* bare, unpassivated (110) RuAl, surface Al atom (bonded to 6 Ru and 4 Al, and to Cl of the adsorbate; 0.1 Å below the adsorbate-free surface's top heavy atom) beside reacted TaCl5 (split into Cl4Ta (on Al and Ru) and Cl (on Al and Ru)), surface concentration Γ = 1.00 nm⁻²: r2SCAN+rVV10 (remark: other products may be lower) shortest bond length Al-Ru 2.51 Å, longest bond length Al-Ru 2.68 Å, shortest bond length Al-Al 2.89 Å, longest bond length Al-Al 2.99 Å, bond length Al-Cl (to the adsorbate) 2.42 Å